DFT-r2SCAN predicts that Fe3AlSiGe (space group P4/mmm) (1/1 SL) has a ρ_calc of 7.425 g cm⁻³, a ⟨dNN⟩ of 2.397 Å, an a of 3.967 Å, a unit-cell parameter c of 8.392 Å, a mean nearest-neighbour (NN) distance of silicon for a coordination number of 8 of 2.404 Å and a mean nearest-neighbour (NN) distance of germanium for a coordination number of 8 of 2.404 Å.
DFT-r2SCAN predicts that MgAs2 (space group I4122) has a volume per atom of 24.1 Å3/atom.